Computed values

rev-vdW-DF2 run on ordered SnS0.75Se0.25 in Amm2, orthorhombic finished: harmonic average of the effective mass of holes over crystal directions = 0.113 mₑ
PBEsol run on GaAlPSb in P-4m2 finished: frequency of the lowest Γ-point optical mode (negative values denote imaginary frequencies) = 54.20 cm^-1
r²SCAN run on LiBa2AuAs2 in P-6m2, hexagonal finished: bulk modulus K = 48 GPa
r²SCAN run on t-hafnium oxide finished: calculated Eg = 5.26 eV; vs measured: HfO2 (phase not stated): band gap 5.8 eV (approximate value)